Computed values

Task: estimate the BEEF-vdW on rev-vdW-DF2 geometries result for an ordered monolayer of the thiol C11H24OS (R-SH → RS* + ½ H2, R = 11-hydroxyundecyl) on bare Ru(0001) (3.97 molecules per nm², 1 per cell) (remark: this kind of calculation missed its lab check; such changes were mostly too negative).
Answer: coating-induced work function change -2.72 eV

Q: What does r²SCAN+rVV10 give for the reaction SnH4(g) → SnH3* + H* (dissociative adsorption; SnH3 goes to the Si adatom and H to the Si rest atom) at an adatom and the nearest rest atom (bare Si and bare Si) on clean Si(111)-2×2 adatom surface (periodic surface cell, 1.54 nm²)?
A: The zero-point correction to Ea from the adsorbed state is -0.04 eV, the change in the transition-state energy on including ZPE, versus separated reactants is -0.02 eV and the zero-point vibrational contribution to ΔE_ads in the pre-reaction state is 0.02 eV.

Q: What does HSE06 hybrid DFT give for the point defect Fe_Mo in 2H-MoS2 in P63/mmc, hexagonal?
A: The r_min(Fe–S), charge state q = 0 is 2.41 Å, the distance of the Fe atom from the lattice site, charge 0 is 0.01 Å, the r_min(Fe–S), charge state q = -1 is 2.28 Å, the distance of the Fe atom from the lattice site, charge -1 is 0.14 Å, the r_min(Fe–S), charge state q = -2 is 2.38 Å and the distance of the Fe atom from the lattice site, charge -2 is 0.01 Å.

Q: What does CCSD(T)//PBE0-D3(BJ) give for the gas-phase reaction Ga(SiH3)Cl2 → Ga(SiH3)Cl + Cl (remark: not checked against measurements)?
A: The BDE at 298 K is 416.4 kJ/mol.

Q: What does r2SCAN meta-GGA give for the point defect B_Ge in zinc-blende Si0.5Ge0.5 (ordered alloy, ground-state structure in each charge state) (remark: not checked against measurements)?
A: The diagonal component of the isotropic elastic dipole tensor, P11 = P22 = P33 (charge state -1, EF at VBM, positive for lattice expansion) is -11.5 eV.

Task: estimate the LAK on r²SCAN geometries result for an In atom (bonded to 4 O; 2.90 Å from the defect) at an O vacancy holding one H (charge +1; as H on metal; the missing O was bonded to 3 In and 1 Zn; nearest metals In at 1.8 Å, In at 2.5 Å, In at 2.8 Å, In at 2.9 Å and Zn at 3.0 Å) in low-density amorphous structure of InGaZnO4 at 5.53 grams per cubic centimetre (remark: such values missed their lab check, which had only other elements; a learned potential made the glass).
Answer: ¹¹⁵In quadrupolar coupling constant C_Q 186 MHz

Q: What does r²SCAN + a Boltzmann size-effect model give for tr6-CaSi2 ((11-20) single crystal, transport along [1-100], fully diffuse surface scattering (p = 0)) (remark: not checked against measurements; its bulk resistivity comes from a calculation that missed its lab check)?
A: The film resistivity ρ at t = 5 nm, T = 295 K is 61.8 μΩ cm, the film resistivity ρ at t = 10 nm, T = 295 K is 45.6 μΩ cm and the film resistivity ρ at t = 20 nm, T = 295 K is 36.4 μΩ cm.

Q: What does rev-vdW-DF2//r²SCAN+rVV10 give for a neutral C atom on Si's site in Cl-covered Si(110) (1.25 nm² cell) (remark: r2SCAN+rVV10 missed its lab check; includes the strain of a crowded layer)?
A: The surface segregation energy from the 6th atomic layer, negative if favorable is -0.13 eV, the total-energy difference E_2nd layer − E_6th layer is -0.69 eV, the E_seg(6→3), negative = favourable is -0.22 eV and the ΔE_seg (L6 → L4), <0 favourable is -0.09 eV.

Task: estimate the r2SCAN meta-GGA result for Fd-3m Ge_(1−x)In_x with x = 1.56% (6.8×10²⁰ substitutional In atoms per cm³) (periodically repeated neutral dopants, lattice constants fixed at the undoped r2SCAN values, no SOC, L-point conduction band edge) (remark: the same calculation in HSE06 missed its lab check).
Answer: absorption-edge blueshift 0.552 eV, m*h,opt 0.289 m₀ and ħω_p 1.81 eV

Q: What does r²SCAN on r²SCAN+rVV10 geometries give for a free-standing (112) slab of tetragonal (P42/nmc) ZrO2 with 8 cation layers (indices for (a, b, c) = (3.6, 3.6, 5.2) Å, 4 H2O(ads) per 37 Å² on each side) (remark: not checked against measurements; it may have no barrier to the lower form; only metastable)?
A: The formation energy relative to monoclinic P21/c bulk and gas-phase H2O at 0 K is -96.0 meV per cation.

Task: estimate the rev-vdW-DF2 result for the (101) NiSi surface in Pnma, orthorhombic (outer planes as cut: Si/Si/Si/Si at depths of 0.0/0.6/1.4/2.0 Å, axes: 5.2 × 3.4 × 5.6 Å) (remark: not checked against measurements).
Answer: surface energy (at mid-range chemical potentials) 2.4 J m-2, surface energy (Si-poor limit) 2.6 J m-2 and surface energy (Si-rich limit) 2.2 J m-2

Q: What does HSE06 on r²SCAN geometries give for an O atom (bonded to 1 In and 3 Zn; 2.70 Å from the defect) at interstitial H (charge -1; as H on metal; nearest metals Zn at 1.6 Å, Zn at 1.9 Å, In at 2.7 Å, Zn at 2.9 Å and Zn at 2.9 Å) in a-InZnO (In:Zn = 1:3) (remark: such values missed their lab check; a learned potential made the glass; usually not the lowest form at this charge; includes a lasting rearrangement of the glass; the sign means little, as η is near 1)?
A: The ¹⁷O C_Q is 2.48 MHz.

Task: estimate the optB88-vdW//rev-vdW-DF2 result for the surface reaction TiI4* + AlH2* → AlH2I* + TiI3* on the Al-terminated γ-TiAl(110) surface (remark: the same calculation in rev-vdW-DF2 missed its lab check; an adsorbed state has a lower form, perhaps behind a barrier; the path may rise further; only an estimate, as no saddle converged; the top lies below the separated reactants or products).
Answer: activation energy relative to the separately adsorbed reactants -0.02 eV

Task: estimate the TASK result for CsCl-type MgRh in Pm-3m, cubic (remark: not checked against measurements).
Answer: total Fermi surface area, summed over both spins 39.6 Å⁻², average carrier speed at the Fermi level 8.89 ×10⁵ m/s and DOS at EF 0.415 states/(eV atom)

Task: estimate the RPBE//rev-vdW-DF2 result for the reaction Ti(N(CH3)2)3(Cp)* → Ti(N(CH3)2)3* + (Cp)* on Al-terminated Al3Ti(110) (remark: the barrier may be too low, as DFT didn't follow the whole path; DFT didn't follow the whole path; the reactant is unbound in this method, so this means little).
Answer: ETS − EIS, with the adsorbed reactant as initial state 1.23 eV

Q: What does ωB97M(2) with measured sublimation enthalpies and rev-vdW-DF2's formation energy of the solid give for the reaction 5 Nb(CH3)3Cl2(g) + 3/2 Si2Cl6(g) + 17 H2(g) → Nb5Si3(s) + 15 CH4(g) + 19 HCl(g) (remark: the same calculation in ωB97M-V missed its lab check)?
A: The ΔH_rxn(298 K) is -7.95 eV.

Task: estimate the HSE06 on r²SCAN geometries result for an In atom (bonded to 5 O; 3.50 Å from the defect) at interstitial H (charge -1; as a hydroxyl; nearest metals Ga at 2.5 Å, In at 2.6 Å, Ga at 2.8 Å, In at 3.2 Å and In at 3.3 Å) in a-InGaO (In:Ga = 1:1) (remark: such values missed their lab check, which had only other elements; a learned potential made the glass; metals trap two of the electrons, and in HSE06 such forms are almost never as stable as charge +1).
Answer: ¹¹⁵In quadrupolar coupling constant C_Q -170 MHz

Task: estimate the HSE06 hybrid DFT result for wurtzite AlN with In on 16.7% of the cation sites, with the dopants filling whole columns along c (stress-free, Al40In8N48 cell) (remark: not checked against measurements).
Answer: lattice constant a 3.174 Å and unit-cell edge c 5.087 Å

Task: estimate the CCSD(T)//ωB97X-D3(BJ) result for the protonolysis reaction SiH2Cl2(g) + HN(CH3)2(g) → SiH2ClN(CH3)2(g) + HCl(g).
Answer: 298 K reaction enthalpy 17.4 kJ/mol

Task: estimate the PBE0-D3(BJ)//ωB97X-D3(BJ) result for the dissociative attachment process e + TaO2H → H⁻ + TaO2 in the gas phase (remark: not checked against measurements).
Answer: 0 K thermochemical limit for the reaction 2.31 eV

Q: What does transition-state theory with Eckart tunneling on ωB97M-V//ωB97X-D3(BJ) give for the gas-phase protolysis Ir(EtCp)(chd) + HI → Ir(chd)I + EtCpH (EtCpH: 1-ethylcyclopentadiene, chd: 1,3-cyclohexadiene) (remark: this method missed its lab check on rates)?
A: The base-10 logarithm of the high-pressure-limit probability of reaction per collision at 100 °C is -16.1, the base-10 logarithm of the high-pressure-limit probability of reaction per collision at 200 °C is -13.7, the base-10 logarithm of the high-pressure-limit probability of reaction per collision at 300 °C is -12.1 and the base-10 logarithm of the high-pressure-limit probability of reaction per collision at 400 °C is -11.0.

Q: What does r²SCAN-D4/SMD//B3LYP-D4 give for the aqueous oxidation of the Si-Ge bond of SiH(GeH3)2-GeH3 (a cluster model of SiGe) by HO2⁻ (3 further explicit waters, etchant at 1 mol/L, multistep oxidation) (remark: this method missed its lab check; ωB97M-V's barriers for Ge and SiGe are far above those from measured etch rates)?
A: The activation free energy at 25 °C (largest rise from the reactants or any earlier minimum) is 35.0 kJ/mol and the decadic logarithm of the Eyring–Polanyi rate per bond in s⁻¹ at 25 °C with etchant at 1 mol dm⁻³ is 6.7.

Task: estimate the ωB97M-V//ωB97X-D3(BJ) result for gaseous FeCp(SiH3)(CO)⁺ (doublet, rearranged, cation of: carbonyl(cyclopentadienyl)(silyl)iron) (remark: a ground state's spin is unsure).
Answer: change in electronic energy from doublet to quartet 0.10 eV

Q: What does DLPNO-CCSD(T)/CBS//B3LYP-D4 plus ωB97M-V/SMD solvation with no outer waters and a literature proton hydration energy give for the ionization equilibrium [Cd(NO3)(H2O)5]⁺ ⇌ H⁺ + [Cd(NO3)(OH)(H2O)4] in aqueous media (ligand, in any protonation state: nitrate) (remark: the same calculation in ωB97M-V/SMD missed its lab check; the method's mean absolute error on like measurements is 4.4 log units)?
A: The acid dissociation exponent at 25 °C is 14.3.

Q: What does HSE06-D3(BJ)//r²SCAN+rVV10 give for the reaction Ru(chd)(CO)3 → RuC9H8O3(NH2)* (in which the surface's Si-N bond parts, with what it took from the surface in brackets; Ru(chd)(CO)3 = tricarbonyl(1,3-cyclohexadiene)ruthenium) on amorphous Si3N4 with 4.3 NH2 and 4.3 NH per nm² (1.16 nm² cell) (remark: not checked against measurements; its edge-sharing tetrahedra may be unusually reactive; one patch of a glass that a learned potential made; the slab has a lower form)?
A: The reaction energy before product desorption, relative to the separated reactants is -0.74 eV.

Q: What does r2SCAN meta-GGA give for an O atom (bonded to 3 In and 1 Zn; 2.89 Å from the defect) at interstitial H (charge -1; as H on metal; nearest metals Zn at 1.7 Å, Zn at 1.8 Å, In at 2.4 Å, In at 3.2 Å and Ga at 3.2 Å) in amorphous In-Ga-Zn oxide (In:Ga:Zn = 4:2:3) (remark: such values missed their lab check; a learned potential made the glass; usually not the lowest form at this charge; includes a lasting rearrangement of the glass)?
A: The ¹⁷O C_Q is 2.52 MHz and the EFG asymmetry parameter η is 0.57.

Task: estimate the rev-vdW-DF2 result for the reaction SiI* → I* + Si* on Si-terminated MnP-type RhSi(011) (axes b < a < c).
Answer: TS Si···I distance (bond cleavage) 2.67 Å, ν_imag of the transition state (magnitude, slab frozen) 23 cm-1, net Bader charge of the adsorbate at the transition state 0.26 e and ZPVE correction to the forward barrier height -0.01 eV

Task: estimate the LAK on r²SCAN geometries result for an O atom (bonded to 1 In and 2 Ga at 1.79 to 2.16 Å) in amorphous In-Ga oxide (In:Ga = 1:5) (defect-free, quenched sample 1) (remark: such values missed their lab check; a learned potential made the glass).
Answer: ¹⁷O C_Q 4.81 MHz

Q: What does r²SCAN+rVV10 give for the etch step *Al + *Cl → AlCl(g) (the Al is an adatom, and takes Cl from the terrace) on NiAl(110) with 1.1 Cl per nm² on its terrace (0.92 nm² cell)?
A: The Bader charge of the reacting Cl atom at the transition state is -0.78 e.

Q: What does r²SCAN-D4//ωB97X-D3(BJ) give for the gas-phase reaction e + FeCl(CO) → CO⁺ + FeCl + 2e (remark: not checked against measurements; a ground state's spin is unsure)?
A: The 0 K thermochemical limit for the reaction is 15.96 eV.

Task: estimate the HSE06 hybrid DFT result for HgCd2 in I4/mmm, tetragonal (at the r2SCAN equilibrium geometry).
Answer: G/A (ballistic) across (001) 0.662 ×10¹⁵ S/m², G/A (ballistic) across (100) 0.679 ×10¹⁵ S/m², G/A (ballistic) across (110) 0.691 ×10¹⁵ S/m², G/A (ballistic) across (101) 0.700 ×10¹⁵ S/m² and G/A (ballistic) across (111) 0.706 ×10¹⁵ S/m²

Q: What does RPBE give for Al_Au–V_Au defect complex in AuAl in P21/m, monoclinic (lattice parameter β = 92 deg) (remark: the same calculation in r2SCAN missed its lab check on diffusion in compounds)?
A: The E_f,eff (300 °C, stoichiometric composition) is 1.20 eV.